DFT results

formula; case; functional; remark; result
amorphous mixed oxide of indium, gallium and zinc in the atomic proportions 2:3:1; "16 O atoms (those within 4 Å of the defect) at an O vacancy holding one H (charge -1; as H on metal; the missing O was bonded to 1 In, 2 Ga and 1 Zn; nearest metals In at 1.6 Å, Ga at 2.0 Å, Ga at 2.1 Å, Zn at 2.7 Å and Ga at 3.5 Å)"; DFT-r2SCAN; "not checked against measurements; a learned potential made the glass; it may ionize in a larger cell; metals trap two of the electrons, and in HSE06 such forms are almost never as stable as charge +1; without the cell's charged background, about 0.2 eV higher per unit of positive charge"; mean initial-state ΔEB(O 1s) relative to the same atoms with no defect -0.11 eV
amorphous mixed oxide of indium, gallium and zinc in the atomic proportions 1:1:4; "Zn atom (neighbours O at 1.89, 1.92 and 2.05 Å; nearest metal Ga at 2.87 Å; 2.05 Å from the defect) at an O vacancy with one H 2.5 Å away (charge 0; as H on metal; the missing O was bonded to 1 In, 1 Ga and 2 Zn; the metals nearest to the vacant site are Ga at 1.8 Å, Zn at 2.1 Å, In at 2.4 Å, Zn at 2.5 Å and Ga at 3.3 Å)"; HSE06 on r2SCAN geometries; "not checked against measurements; a learned potential made the glass; the isotropic part lacks core polarization; this form is never the stable one in HSE06"; "a_iso(⁶⁷Zn) 61.7 MHz; ⁶⁷Zn hyperfine principal value (smallest in magnitude) 52.5 MHz; ⁶⁷Zn hyperfine tensor eigenvalue of second-largest magnitude 56.4 MHz; largest-magnitude principal value of the ⁶⁷Zn hyperfine tensor 76.2 MHz"